DFT-r2SCAN predicts that S substituting for Co at the Σ5 (310)[001] symmetric tilt grain boundary in fluorite CoSi2 (most stable site, one solute atom per 0.89 nm²) (remark: a lower, rearranged form isn't counted) has a shortest S–Si interatomic distance involving the solute of 2.26 Å, a shortest S–Co interatomic distance involving the solute of 2.28 Å, a q_Bader of the S solute of -1.12 e and a Voronoi volume VV of solute S of 14.9 Å³.
DFT-r2SCAN gives S substituting for Mo at the coincidence interface of tetragonal MoSi2(110) with bcc Ta(110) (preferred site, one solute per 1.06 nm², interface cell of 3:7 surface cells, relative rotation 24.7°, strain applied to Ta 1.4% and -3.1%) (remark: an idealized interface, with no sites tried inside the Ta) a shortest S–Si interatomic distance involving the solute of 2.26 Å, a shortest S–Ta interatomic distance involving the solute of 2.37 Å, a q_Bader of the S solute of -1.36 e and a Voronoi volume VV of solute S of 14.7 Å³.